Computed values

When a surface Ti atom (bonded to 8 Si, and to F of the adsorbate; 0.1 Å above the adsorbate-free surface's top heavy atom; one of 2 alike) beside reacted F2 (split into 2 × F (on Ti)) on pristine (001) facet of C54-type TiSi₂ (θ = 0.64 nm⁻²) is calculated with PBEsol ΔSCF on r²SCAN+rVV10 geometries (remark: its lab check passed, but had no case like this; the thin slab distorts; the surface is metastable, as it has a lower form; other products may be lower), the Ti 2p3/2 CLS relative to the substrate component is 1.09 eV. When a surface Ti atom (bonded to 5 N, and to O of the adsorbate; 0.1 Å below the adsorbate-free surface's top heavy atom) beside intact adsorbed MeOH on bare TiN(100) (coverage 0.86 per nm²) is calculated with PBEsol ΔSCF on r²SCAN+rVV10 geometries (remark: its lab check passed, but had no case like this), the Ti 2p3/2 CLS relative to the substrate component is 0.13 eV. When a surface Ti atom (bonded to 6 O; 2.3 Å below the surface's top heavy atom) of chlorinated rutile TiO2(110), with 2.6 terminal Cl and 2.6 bridging Cl per nm² is calculated with HSE06 ΔSCF on r²SCAN+rVV10 geometries (remark: its lab check passed, but had no case like this; the substrate's Ti line converged slowly; less sure for a transition metal in a compound), the Ti 2p3/2 CLS relative to the substrate component is -0.60 eV.